Computed values

crystal & space group & system & theory & remark & result \\
\hline
TaTiC2 & No. 123 & uniaxial [100] strain of +2.4%, laterally clamped & SCAN & - & average DOS within approximately ±0.2 eV of the Fermi level 0.285 states/eV per atom; Fermi velocity averaged over the Fermi surface 7.320 10⁵ m/s \\
lutetium nitride & No. 225 & (001)-plane biaxial strain: +1.6%, cell clamped out of plane & WC & - & average DOS within approximately ±0.2 eV of the Fermi level 0.036 states/eV per atom \\
YGaN2 & No. 123 & - & DFT-LDA & doubtful & average DOS within approximately ±0.2 eV of the Fermi level 0.148 states/eV per atom \\
Nb3Mo3PtAl & Pmm2 & -3% uniaxial strain along [100] & rSCAN & - & average DOS within approximately ±0.2 eV of the Fermi level 1.073 states/eV per atom \\
GaAlO3 & No. 221 & using the ScAlO3 cell parameters & revTPSS & - & average DOS within approximately ±0.2 eV of the Fermi level 0.375 states/eV per atom \\
NaCl-type mercury sulfide & - & using the CdS cell parameters & GGA-PBE & - & average DOS within approximately ±0.2 eV of the Fermi level 0.455 states/eV per atom; Fermi velocity averaged over the Fermi surface 5.435 10⁵ m/s \\
NaZnSn & No. 194 & - & GGA-PBE & - & average DOS within approximately ±0.2 eV of the Fermi level 0.320 states/eV per atom \\
Au3Pd2Cu2Al2 & No. 156 & under uniaxial strain of -0.75% in the [0001] direction & GGA-PBEsol & - & average DOS within approximately ±0.2 eV of the Fermi level 0.346 states/eV per atom; energy difference ΔE with respect to the unstrained lattice 0.437 meV/atom; uniaxial normal stress (compression negative) -1.213 GPa \\
MnP-type platinum silicide & - & under uniaxial strain of +3% in the [100] direction & RPBE & - & average DOS within approximately ±0.2 eV of the Fermi level 0.263 states/eV per atom \\
Zr2Si & I4/mcm & +1.5% biaxial strain in the (001) plane & DFT-LDA & - & average DOS within approximately ±0.2 eV of the Fermi level 0.499 states/eV per atom \\
ZnGeN2 & P-6m2 & - & LDA (VWN) & - & average DOS within approximately ±0.2 eV of the Fermi level 0.408 states/eV per atom \\
SnAl5 & No. 12 & - & GGA-PBEsol & doubtful & average DOS within approximately ±0.2 eV of the Fermi level 0.405 states/eV per atom \\
zirconium nitride & No. 194 & initialized in the P-3m1 phase & GGA-PBEsol & - & average DOS within approximately ±0.2 eV of the Fermi level 0.263 states/eV per atom; ΔE (vs. P63/mmc phase) 0.00 meV/atom \\
WNbCSi & No. 160 & (0001) in-plane biaxial strain of +3.6% & r²SCAN & - & average DOS within approximately ±0.2 eV of the Fermi level 0.649 states/eV per atom; Fermi velocity averaged over the Fermi surface 3.945 10⁵ m/s; energy difference ΔE with respect to the unstrained lattice 20.45 meV/atom; mean in-plane stress σ∥ (positive = tensile) 7.312 GPa \\
RbAgF3 & Pm-3m & +1% uniaxial strain along [111], other dimensions held & DFT-LDA & - & average DOS within approximately ±0.2 eV of the Fermi level 0.260 states/eV per atom; energy difference ΔE with respect to the unstrained lattice 0.494 meV/atom; uniaxial normal stress (compression negative) 0.992 GPa \\
ordered Hf0.5Zr0.5N & No. 166 & (0001) in-plane biaxial strain of -0.75% & GGA-PBEsol & - & average DOS within approximately ±0.2 eV of the Fermi level 0.304 states/eV per atom; Fermi velocity averaged over the Fermi surface 8.601 10⁵ m/s; energy difference ΔE with respect to the unstrained lattice 1.980 meV/atom; mean in-plane stress σ∥ (positive = tensile) -3.706 GPa \\